Computed values

| Compound | Space group | Case | Functional | Result |
|---|---|---|---|---|
| zirconium germanide (Zr3Ge2) | P4/mbm | - | DFT-PBEsol | density of states within about 0.4 eV of the Fermi level 0.705 states/eV per atom; shear modulus (Hill average) 88.22 GPa; Young's modulus (Hill average) 217.2 GPa; elastic constant C11 267.2 GPa; elastic constant C12 67.03 GPa; elastic constant C13 86.45 GPa |
| yttrium copper telluride (Y5CuTe4) | I4/m | - | BEEF-vdW | density of states within about 0.4 eV of the Fermi level 0.597 states/eV per atom |
| V3B2 | P4/mbm | Sb substituting for V (12-fold site), 1 in 18 | DFT (LDA) | density of states within about 0.4 eV of the Fermi level 0.405 states/eV per atom |
| Mo5Ge3C | P6_3/mcm | Si_C, substituted fraction x = 1/4 | r2SCAN+SOC | density of states within about 0.4 eV of the Fermi level 0.752 states/eV per atom |
| yttrium molybdenum carbide (Y3MoC3) | Cmcm | neutral V_C (site 2 of 2), simulation box of 28 atoms | DFT-HSE06 | density of states within about 0.4 eV of the Fermi level 0.429 states/eV per atom |
| iridium | C2/m | neutral V_Ir (site 1 of 2), simulation box of 27 atoms | DFT-HSE06 | density of states within about 0.4 eV of the Fermi level 0.809 states/eV per atom |
| InAlBSb3 | Imm2 | - | DFT-HSE06 | density of states within about 0.4 eV of the Fermi level 0.027 states/eV per atom |
| Ge4Si5C3 | P3m1 | - | DFT-HSE06 | density of states within about 0.4 eV of the Fermi level 0.115 states/eV per atom |